Q: What does r2SCAN+rVV10 give for Ag3AuO2 [R-3m]?
A: The total magnetic moment per atom is 0.00 Bohr magnetons per atom.

Task: estimate the r2SCAN result for Ca2NiGe [Cmcm].
Answer: total magnetic moment per atom 0.00 Bohr magnetons per atom

Task: estimate the PBE result for KPtF6 [R-3].
Answer: formation enthalpy -1.77 eV per atom

Task: estimate the PBE result for Ba2ScWO6 [Fm-3m].
Answer: crystallographic density Dx 7.13 g/cm3, energy above the convex hull of competing phases -16 meV atom⁻¹, crystal binding energy relative to isolated atoms 6.39 eV per atom and density of states at the Fermi energy 0.27 per eV per atom